Computed values

| Crystal | Space group | Method | Calculated direct band gap [eV] | experimental value |
|---|---|---|---|---|
| Zn2SiO4 | I-42d | PBE0@PBE | 5.312 | Zn2SiO4 (willemite, R-3): band gap 5.4 eV |